{"compound": "BaNiO2", "space_group": "Cmcm", "system": "element: O, temperature: 1200, vacancies: 2", "method": "PET-MAD corrected by r2SCAN+U, by classical dynamics", "remark": "an upper limit", "log10 O self-diffusivity (or upper limit) in MD simulations with a DFT-corrected force field at T = 1200 K and 2% O-site vacancy concentration [cm²/s]": -8.19, "log₁₀ σ_O (ionic, 1200 K, 2% of O sites vacant, value or upper limit) [log₁₀ of S/cm]": -2.93}
{"compound": "Bi₃LaO₆", "space_group": "P2/c", "system": "element: O, temperature: 1200, vacancies: 2", "method": "PET-MAD corrected by r2SCAN, by classical dynamics", "log10 O self-diffusivity (or upper limit) in MD simulations with a DFT-corrected force field at T = 1200 K and 2% O-site vacancy concentration [cm²/s]": -5.08, "log₁₀ σ_O (ionic, 1200 K, 2% of O sites vacant, value or upper limit) [log₁₀ of S/cm]": 0.34, "O diffusion activation energy E_a (2% of O sites vacant, MD with a DFT-corrected MLIP) [eV]": 0.46}
{"compound": "TiBa₃O₅", "space_group": "P6₃mc", "system": "element: O, temperature: 1200, vacancies: 2", "method": "PET-MAD corrected by r2SCAN, by classical dynamics", "remark": "an upper limit", "log10 O self-diffusivity (or upper limit) in MD simulations with a DFT-corrected force field at T = 1200 K and 2% O-site vacancy concentration [cm²/s]": -7.32, "log₁₀ σ_O (ionic, 1200 K, 2% of O sites vacant, value or upper limit) [log₁₀ of S/cm]": -2.09}
{"compound": "Bi₈Sm₃LaO₁₈", "space_group": "P2", "system": "element: O, temperature: 1200, vacancies: 2", "method": "PET-OMat corrected by r2SCAN, by classical dynamics", "log10 O self-diffusivity (or upper limit) in MD simulations with a DFT-corrected force field at T = 1200 K and 2% O-site vacancy concentration [cm²/s]": -5.19, "log₁₀ σ_O (ionic, 1200 K, 2% of O sites vacant, value or upper limit) [log₁₀ of S/cm]": 0.25, "O diffusion activation energy E_a (2% of O sites vacant, MD with a DFT-corrected MLIP) [eV]": 0.48}